Computed values

monoclinic Zr4Zn2O [C2/m, no. 12] / r²SCAN / spread of the superconducting gap over the Fermi surface in r2SCAN, with any correction for spin-orbit coupling 47 % / London penetration depth without defects in r2SCAN, with any correction for spin-orbit coupling 73 nm / coherence length without defects 37 nm / product of λ and the phonons' mean square energy in r2SCAN, with any correction for spin-orbit coupling 275 meV² / logarithmic mean energy of the phonons that couple in r2SCAN, with any correction for spin-orbit coupling 14.5 meV
tetragonal Ti4NbC3N2 [I4/mmm, no. 139] / r²SCAN / spread of the superconducting gap over the Fermi surface in r2SCAN, with any correction for spin-orbit coupling 68 % / London penetration depth without defects in r2SCAN, with any correction for spin-orbit coupling 41 nm / coherence length without defects in r2SCAN, with any correction for spin-orbit coupling 67 nm / product of λ and the phonons' mean square energy in r2SCAN, with any correction for spin-orbit coupling 1335 meV² / logarithmic mean energy of the phonons that couple 34.8 meV
orthorhombic Nb4MoGaAl2 [Fmmm, no. 69] / r²SCAN / spread of the superconducting gap over the Fermi surface in r2SCAN, with any correction for spin-orbit coupling 27 % / London penetration depth without defects in r2SCAN, with any correction for spin-orbit coupling 103 nm / coherence length without defects in r2SCAN, with any correction for spin-orbit coupling 45 nm / product of λ and the phonons' mean square energy in r2SCAN, with any correction for spin-orbit coupling 250 meV² / logarithmic mean energy of the phonons that couple in r2SCAN, with any correction for spin-orbit coupling 15.9 meV
rhombohedral YSc2Zr2N5 [R3m, no. 160] / r²SCAN / spread of the superconducting gap over the Fermi surface in r2SCAN, with any correction for spin-orbit coupling 35 % / London penetration depth without defects in r2SCAN, with any correction for spin-orbit coupling 45 nm / coherence length without defects in r2SCAN, with any correction for spin-orbit coupling 615 nm / product of λ and the phonons' mean square energy in r2SCAN, with any correction for spin-orbit coupling 905 meV² / logarithmic mean energy of the phonons that couple 39.4 meV
α-zirconium [P63/mmc, no. 194] / r²SCAN / spread of the superconducting gap over the Fermi surface in r2SCAN, with any correction for spin-orbit coupling 35 % / London penetration depth without defects in r2SCAN, with any correction for spin-orbit coupling 60 nm / coherence length without defects 298 nm / product of λ and the phonons' mean square energy in r2SCAN, with any correction for spin-orbit coupling 114 meV² / logarithmic mean energy of the phonons that couple in r2SCAN, with any correction for spin-orbit coupling 12.5 meV
monoclinic Nb2V2C3 [C2/m, no. 12] / r²SCAN / spread of the superconducting gap over the Fermi surface in r2SCAN, with any correction for spin-orbit coupling 68 % / London penetration depth without defects in r2SCAN, with any correction for spin-orbit coupling 56 nm / coherence length without defects in r2SCAN, with any correction for spin-orbit coupling 343 nm / product of λ and the phonons' mean square energy in r2SCAN, with any correction for spin-orbit coupling 854 meV² / logarithmic mean energy of the phonons that couple in r2SCAN, with any correction for spin-orbit coupling 32.5 meV / thermodynamic critical field at 0 K 13 mT
monoclinic Al2B5 [C2/m, no. 12] / r²SCAN / spread of the superconducting gap over the Fermi surface in r2SCAN, with any correction for spin-orbit coupling 61 % / London penetration depth without defects in r2SCAN, with any correction for spin-orbit coupling 39 nm / coherence length without defects in r2SCAN, with any correction for spin-orbit coupling 1080 nm / product of λ and the phonons' mean square energy in r2SCAN, with any correction for spin-orbit coupling 1954 meV² / logarithmic mean energy of the phonons that couple 51.3 meV
orthorhombic V3BN [Pnma, no. 62] / r²SCAN / spread of the superconducting gap over the Fermi surface in r2SCAN, with any correction for spin-orbit coupling 41 % / London penetration depth without defects in r2SCAN, with any correction for spin-orbit coupling 96 nm / coherence length without defects in r2SCAN, with any correction for spin-orbit coupling 43 nm / product of λ and the phonons' mean square energy in r2SCAN, with any correction for spin-orbit coupling 857 meV² / logarithmic mean energy of the phonons that couple 32.1 meV
cubic AlTi3N4 [Pm-3m, no. 221] / r²SCAN / spread of the superconducting gap over the Fermi surface in r2SCAN, with any correction for spin-orbit coupling 96 % / London penetration depth without defects 39 nm / coherence length without defects in r2SCAN, with any correction for spin-orbit coupling 52 nm / product of λ and the phonons' mean square energy in r2SCAN, with any correction for spin-orbit coupling 1119 meV² / logarithmic mean energy of the phonons that couple in r2SCAN, with any correction for spin-orbit coupling 30.6 meV
cubic niobium monoxide [Pm-3m, no. 221] / r²SCAN / spread of the superconducting gap over the Fermi surface in r2SCAN, with any correction for spin-orbit coupling 103 % / London penetration depth without defects in r2SCAN, with any correction for spin-orbit coupling 45 nm / coherence length without defects in r2SCAN, with any correction for spin-orbit coupling 242 nm / product of λ and the phonons' mean square energy in r2SCAN, with any correction for spin-orbit coupling 476 meV² / logarithmic mean energy of the phonons that couple in r2SCAN, with any correction for spin-orbit coupling 24.8 meV
ScTi4N5 [R-3m] / r²SCAN / spread of the superconducting gap over the Fermi surface in r2SCAN, with any correction for spin-orbit coupling 36 % / London penetration depth without defects in r2SCAN, with any correction for spin-orbit coupling 46 nm / coherence length without defects in r2SCAN, with any correction for spin-orbit coupling 53 nm / product of λ and the phonons' mean square energy in r2SCAN, with any correction for spin-orbit coupling 1196 meV² / logarithmic mean energy of the phonons that couple in r2SCAN, with any correction for spin-orbit coupling 34.2 meV
AlB2-type yttrium diboride [P6/mmm, no. 191] / r²SCAN / spread of the superconducting gap over the Fermi surface in r2SCAN, with any correction for spin-orbit coupling 76 % / London penetration depth without defects in r2SCAN, with any correction for spin-orbit coupling 45 nm / coherence length without defects in r2SCAN, with any correction for spin-orbit coupling 739 nm / product of λ and the phonons' mean square energy in r2SCAN, with any correction for spin-orbit coupling 1009 meV² / logarithmic mean energy of the phonons that couple in r2SCAN, with any correction for spin-orbit coupling 39.2 meV